Calculations on W3NiP4 in R3m (spin polarization neglected) with r2SCAN meta-GGA yield a calculated density of 10.78 g/cm³, a cohesive energy per atom of 5.63 eV atom⁻¹ and a DOS(EF) of 0.379 per eV per atom.